Compound & Space group & System & measured & Theory & Remark & Result \\
\hline
Pt$_{3}$Al$_{4}$ & #166 & - & - & SevenNet-l3i5 (machine-learned potential) & - & elastic constant C44 27.33 GPa; Poisson's ratio (Hill average) 0.417; longitudinal speed of sound in a polycrystal 4.186 km/s; transverse speed of sound in a polycrystal 1.580 km/s; elastic Debye temperature 213.0 K \\
BaFeSeO6 & P312 & on the lattice of BaFeTeO6 & - & GGA-PBEsol & - & elastic constant C44 30.36 GPa; largest spin moment on one atom 1.736 μB; Poisson's ratio (Hill average) 0.262; longitudinal speed of sound in a polycrystal 5.331 km/s; transverse speed of sound in a polycrystal 3.028 km/s; elastic Debye temperature 412.6 K \\
ZrCu$_{8}$ & #139 & - & - & SevenNet-l3i5 (machine-learned potential) & - & elastic constant C44 47.07 GPa; Poisson's ratio (Hill average) 0.386; longitudinal speed of sound in a polycrystal 4.256 km/s; transverse speed of sound in a polycrystal 1.837 km/s; elastic Debye temperature 261.4 K \\
Ir$_{8}$Li$_{3}$MgGe$_{4}$ & #139 & - & - & PET-OMAD-S (machine-learned potential) & - & elastic constant C44 79.19 GPa; Poisson's ratio (Hill average) 0.294; longitudinal speed of sound in a polycrystal 4.517 km/s; transverse speed of sound in a polycrystal 2.439 km/s; elastic Debye temperature 342.9 K \\
Mg$_{4}$RuCu$_{3}$ & #123 & - & - & SevenNet-0 (machine-learned potential) & - & elastic constant C44 45.24 GPa; Poisson's ratio (Hill average) 0.368; longitudinal speed of sound in a polycrystal 4.835 km/s; transverse speed of sound in a polycrystal 2.211 km/s; elastic Debye temperature 298.1 K \\
LiRuNiGa & #216 & - & - & GGA-PBEsol & - & elastic constant C44 92.36 GPa; Poisson's ratio (Hill average) 0.322; longitudinal speed of sound in a polycrystal 5.495 km/s; transverse speed of sound in a polycrystal 2.813 km/s; elastic Debye temperature 409.3 K \\
HgS & #119 & - & HgS (cinnabar, P3121): longitudinal speed of sound = 2.4 km/s, transverse speed of sound = 1.27 km/s; HgS (phase not stated): Debye temperature = 152 K (calorimetric, extrapolated to 0 K) & PET-OMat-S (machine-learned potential) & - & elastic constant C44 26.50 GPa; Poisson's ratio (Hill average) 0.335; longitudinal speed of sound in a polycrystal 3.130 km/s; transverse speed of sound in a polycrystal 1.559 km/s; elastic Debye temperature 173.6 K \\
HfAgZn$_{2}$ & #225 & at the lattice parameters of LaAgZn$_{2}$ & - & GGA-PBEsol & - & elastic constant C44 20.71 GPa; Poisson's ratio (Hill average) 0.325; longitudinal speed of sound in a polycrystal 2.397 km/s; transverse speed of sound in a polycrystal 1.221 km/s; elastic Debye temperature 150.3 K \\
CdTiGa$_{2}$ & #123 & - & - & PET-MAD-S 1.6 (machine-learned potential) & - & elastic constant C44 37.52 GPa; Poisson's ratio (Hill average) 0.313; longitudinal speed of sound in a polycrystal 4.408 km/s; transverse speed of sound in a polycrystal 2.301 km/s; elastic Debye temperature 299.1 K \\
Cd$_{3}$HgS$_{2}$Se$_{2}$ & #160 & - & - & PET-OMat-S (machine-learned potential) & - & elastic constant C44 13.40 GPa; Poisson's ratio (Hill average) 0.350; longitudinal speed of sound in a polycrystal 3.499 km/s; transverse speed of sound in a polycrystal 1.679 km/s; elastic Debye temperature 184.7 K \\
tetragonal Cs₂RhCl₄IBr & I4mm & - & - & MACE-MPA-0 (machine-learned potential) & doubtful: it relaxed to a cell whose proportions differ from the given one's by over 8% & elastic constant C44 5.02 GPa; Poisson's ratio (Hill average) 0.287; longitudinal speed of sound in a polycrystal 2.021 km/s; transverse speed of sound in a polycrystal 1.104 km/s; elastic Debye temperature 111.0 K \\
AgMn$_{2}$GaTe$_{4}$ & #121 & - & - & MACE-MPA-0 (machine-learned potential) & not the ground state & elastic constant C44 18.43 GPa; Poisson's ratio (Hill average) 0.348; longitudinal speed of sound in a polycrystal 3.289 km/s; transverse speed of sound in a polycrystal 1.586 km/s; elastic Debye temperature 166.9 K \\
K$_{2}$MgGeS$_{4}$ & #121 & - & - & PET-MAD-S 1.6 (machine-learned potential) & - & elastic constant C44 12.58 GPa; Poisson's ratio (Hill average) 0.259; longitudinal speed of sound in a polycrystal 4.401 km/s; transverse speed of sound in a polycrystal 2.510 km/s; elastic Debye temperature 288.1 K \\
Nb$_{6}$Mo & #148 & - & - & PET-OMAD-S (machine-learned potential) & - & elastic constant C44 39.60 GPa; Poisson's ratio (Hill average) 0.411; longitudinal speed of sound in a polycrystal 4.712 km/s; transverse speed of sound in a polycrystal 1.828 km/s; elastic Debye temperature 239.1 K \\
BaFePtO$_{6}$ & #163 & - & - & MACE-MPA-0 (machine-learned potential) & - & elastic constant C44 29.89 GPa; Poisson's ratio (Hill average) 0.316; longitudinal speed of sound in a polycrystal 4.394 km/s; transverse speed of sound in a polycrystal 2.277 km/s; elastic Debye temperature 304.7 K \\
Sn3Si4C3 & R3m & - & - & PET-OMat-S (machine-learned potential) & - & elastic constant C44 45.31 GPa; Poisson's ratio (Hill average) 0.270; longitudinal speed of sound in a polycrystal 5.614 km/s; transverse speed of sound in a polycrystal 3.150 km/s; elastic Debye temperature 397.6 K \\
CsLaCdCl$_{6}$ & #149 & - & - & MACE-MPA-0 (machine-learned potential) & - & elastic constant C44 3.91 GPa; Poisson's ratio (Hill average) 0.278; longitudinal speed of sound in a polycrystal 2.324 km/s; transverse speed of sound in a polycrystal 1.288 km/s; elastic Debye temperature 125.6 K \\
MnNiS$_{2}$O$_{8}$ & #164 & - & - & r²SCAN & - & elastic constant C44 25.93 GPa; largest spin moment on one atom 4.561 μB; Poisson's ratio (Hill average) 0.338; longitudinal speed of sound in a polycrystal 6.524 km/s; transverse speed of sound in a polycrystal 3.225 km/s; elastic Debye temperature 477.6 K \\
Ru & Fm-3m & - & Ru (hcp, P63/mmc): Poisson's ratio = 0.25, longitudinal speed of sound = 6530 m/s (293 K), transverse speed of sound = 3740 m/s, or 3.74 km/s; Ru (hexagonal, P63/mmc): Debye temperature = 600 K (approximate) & GGA-PBEsol & - & elastic constant C44 275.9 GPa; Poisson's ratio (Hill average) 0.248; longitudinal speed of sound in a polycrystal 7.043 km/s; transverse speed of sound in a polycrystal 4.074 km/s; elastic Debye temperature 567.3 K \\
In$_{5}$GaAlN$_{7}$ & #160 & - & - & PET-MAD-S 1.6 (machine-learned potential) & - & elastic constant C44 103.4 GPa; Poisson's ratio (Hill average) 0.288; longitudinal speed of sound in a polycrystal 6.502 km/s; transverse speed of sound in a polycrystal 3.545 km/s; elastic Debye temperature 521.5 K \\
NpS$_{2}$ & #129 & - & - & MACE-MPA-0 (machine-learned potential) & - & elastic constant C44 52.08 GPa; Poisson's ratio (Hill average) 0.289; longitudinal speed of sound in a polycrystal 4.104 km/s; transverse speed of sound in a polycrystal 2.234 km/s; elastic Debye temperature 275.0 K \\
Ba$_{2}$Sr$_{2}$SiGe & #115 & - & - & PET-MAD-S 1.6 (machine-learned potential) & - & elastic constant C44 10.06 GPa; Poisson's ratio (Hill average) 0.275; longitudinal speed of sound in a polycrystal 3.512 km/s; transverse speed of sound in a polycrystal 1.956 km/s; elastic Debye temperature 190.0 K \\
Y4Hf3 & I4/mmm & - & - & PET-OMat-S (machine-learned potential) & - & elastic constant C44 30.14 GPa; Poisson's ratio (Hill average) 0.312; longitudinal speed of sound in a polycrystal 3.244 km/s; transverse speed of sound in a polycrystal 1.695 km/s; elastic Debye temperature 187.0 K \\
ZrNi5As & P4/mmm & - & - & SevenNet-0 (machine-learned potential) & - & elastic constant C44 59.84 GPa; Poisson's ratio (Hill average) 0.382; longitudinal speed of sound in a polycrystal 5.369 km/s; transverse speed of sound in a polycrystal 2.350 km/s; elastic Debye temperature 333.0 K \\